With DFT-PBEsol, we obtain for AlIn₃N₂Sb₂ in Pmm2, no. 25 (under uniaxial strain of -1.6% in the [010] direction) a maximum first-shell Sb–neighbour separation r_max of 3.298 angstrom and a mean lateral strain ε_lat of 0.646 %.
Calculations on Ge₂Sb₂SeTe₄ in Cm, no. 8 ((001)-plane biaxial strain: +0.8%) with DFT-PBEsol yield a maximum first-shell Sb–neighbour separation r_max of 3.141 angstrom and a strain perpendicular to the (001) plane of -0.335 %.
With DFT (r2SCAN), we obtain for NbSb₂ in C2/m, no. 12 ((010)-plane biaxial strain: -3.6%) a maximum first-shell Sb–neighbour separation r_max of 3.015 angstrom and a strain perpendicular to the (010) plane of 3.116 %.
Calculations on AgSbPCl in Amm2 with PBE+D3(BJ) yield a maximum first-shell Sb–neighbour separation r_max of 3.120 angstrom.
With DFT (r2SCAN), we obtain for Ba2Sb2O5 in P21/c (-1% biaxial strain in the (001) plane) a maximum first-shell Sb–neighbour separation r_max of 2.101 angstrom and a strain perpendicular to the (001) plane of 0.686 %.
With PBE+D3(BJ), we obtain for S₃Sb₄Te₃ in C2/m, no. 12 ((100)-plane biaxial strain: -1.5%) a maximum first-shell Sb–neighbour separation r_max of 3.055 angstrom and a strain perpendicular to the (100) plane of 1.451 %.
Calculations on Sb₄SrZn₄Zr in P2/m, no. 10 ((001)-plane biaxial strain: -1.5%) with DFT-PBEsol yield a maximum first-shell Sb–neighbour separation r_max of 3.173 angstrom.
With DFT (r2SCAN), we obtain for Ge₂Sb₂Se₂Te₃ in Cm, no. 8 (under uniaxial strain of +0.5% in the [100] direction) a maximum first-shell Sb–neighbour separation r_max of 3.325 angstrom and a mean lateral strain ε_lat of -0.034 %.
Calculations on MnO₇Sb₂Zn in C2, no. 5 (under uniaxial strain of +0.8% in the [010] direction) with DFT-PBE yield a maximum first-shell Sb–neighbour separation r_max of 2.089 angstrom and a mean lateral strain ε_lat of -0.251 %.
With PBE+D3(BJ), we obtain for ISSb in Pnma, no. 62 ((001)-plane biaxial strain: -1%) a maximum first-shell Sb–neighbour separation r_max of 2.677 angstrom and a strain perpendicular to the (001) plane of 0.894 %.
With PBE+D3(BJ), we obtain for beta-Sb₂Te₃ (pressure: 2 GPa) a maximum first-shell Sb–neighbour separation r_max of 3.218 angstrom and a change in cell volume of -5.119 %.
With DFT (r2SCAN), we obtain for As₂Ga₃InSb₂ in Amm2, no. 38 a maximum first-shell Sb–neighbour separation r_max of 2.748 angstrom.
With PBE+D3(BJ), we obtain for BiSbTe3 in Cm (at 3 GPa) a maximum first-shell Sb–neighbour separation r_max of 3.208 angstrom and a change in cell volume of -7.210 %.
With DFT-PBE, we obtain for GaIn₄PSb₄ in Cm, no. 8 ((010)-plane biaxial strain: -2%) a maximum first-shell Sb–neighbour separation r_max of 2.846 angstrom and a strain perpendicular to the (010) plane of 1.435 %.
With DFT-PBEsol, we obtain for In₃PSb₂ in Imm2, no. 44 a maximum first-shell Sb–neighbour separation r_max of 2.824 angstrom.
Calculations on Al₃BSb₄ in Pmm2, no. 25 (pressure: 1.5 GPa) with DFT-PBEsol yield a maximum first-shell Sb–neighbour separation r_max of 3.012 angstrom and a change in cell volume of -4.300 %.